Calculations on phenacite (Be2SiO4) (temperature: 300, mass of: Si, mass: 128.0) with Boltzmann equation in r²SCAN, with Si's mass set to 128 yield a mean lattice thermal conductivity at 300 K by the Boltzmann equation in r2SCAN, with one element's mass changed of 46.09 W/(m K), a lattice thermal conductivity in its best direction at 300 K by the Boltzmann equation in r2SCAN, with one element's mass changed of 55.92 W/(m K), a lattice thermal conductivity in its worst direction at 300 K by the Boltzmann equation in r2SCAN, with one element's mass changed of 41.18 W/(m K), a ratio of the best direction's lattice thermal conductivity to the worst's at 300 K by the Boltzmann equation in r2SCAN, with one element's mass changed of 1.36, a mean lattice thermal conductivity with one isotope of each element at 300 K by the Boltzmann equation in r2SCAN, with one element's mass changed of 47.86 W/(m K) and a mean width of the phonons, as a share of their frequency, at 300 K by the Boltzmann equation in r2SCAN, with one element's mass changed of 0.37 %. Calculations on Ruddlesden–Popper Sr3Ti2O7 (I4/mmm) (temperature: 300, mass of: Ti, mass: 118.7) with Boltzmann equation in r²SCAN, with Ti's mass set to 118.7 yield a mean lattice thermal conductivity at 300 K by the Boltzmann equation in r2SCAN, with one element's mass changed of 4.26 W/(m K), a lattice thermal conductivity in its best direction at 300 K by the Boltzmann equation in r2SCAN, with one element's mass changed of 5.01 W/(m K), a lattice thermal conductivity in its worst direction at 300 K by the Boltzmann equation in r2SCAN, with one element's mass changed of 2.75 W/(m K), a ratio of the best direction's lattice thermal conductivity to the worst's at 300 K by the Boltzmann equation in r2SCAN, with one element's mass changed of 1.82, a mean lattice thermal conductivity with one isotope of each element at 300 K by the Boltzmann equation in r2SCAN, with one element's mass changed of 4.27 W/(m K) and a mean width of the phonons, as a share of their frequency, at 300 K by the Boltzmann equation in r2SCAN, with one element's mass changed of 3.76 %. With Boltzmann equation in r²SCAN, with Ba's mass set to 40, we obtain for CaFe2O4-type BaLa2O4 (temperature: 300, mass of: Ba, mass: 40.0) a mean lattice thermal conductivity at 300 K by the Boltzmann equation in r2SCAN, with one element's mass changed of 2.02 W/(m K), a lattice thermal conductivity in its best direction at 300 K by the Boltzmann equation in r2SCAN, with one element's mass changed of 3.14 W/(m K), a lattice thermal conductivity in its worst direction at 300 K by the Boltzmann equation in r2SCAN, with one element's mass changed of 1.43 W/(m K), a ratio of the best direction's lattice thermal conductivity to the worst's at 300 K by the Boltzmann equation in r2SCAN, with one element's mass changed of 2.20, a mean lattice thermal conductivity with one isotope of each element at 300 K by the Boltzmann equation in r2SCAN, with one element's mass changed of 2.02 W/(m K) and a mean width of the phonons, as a share of their frequency, at 300 K by the Boltzmann equation in r2SCAN, with one element's mass changed of 5.61 %. Calculations on monoclinic LuSe2 (C2/m) (temperature: 300, mass of: Lu, mass: 45.0) with Boltzmann equation in r²SCAN, with Lu's mass set to 45 yield a mean lattice thermal conductivity at 300 K by the Boltzmann equation in r2SCAN, with one element's mass changed of 5.17 W/(m K), a lattice thermal conductivity in its best direction at 300 K by the Boltzmann equation in r2SCAN, with one element's mass changed of 7.04 W/(m K), a lattice thermal conductivity in its worst direction at 300 K by the Boltzmann equation in r2SCAN, with one element's mass changed of 2.05 W/(m K), a ratio of the best direction's lattice thermal conductivity to the worst's at 300 K by the Boltzmann equation in r2SCAN, with one element's mass changed of 3.43, a mean lattice thermal conductivity with one isotope of each element at 300 K by the Boltzmann equation in r2SCAN, with one element's mass changed of 5.26 W/(m K) and a mean width of the phonons, as a share of their frequency, at 300 K by the Boltzmann equation in r2SCAN, with one element's mass changed of 1.59 %.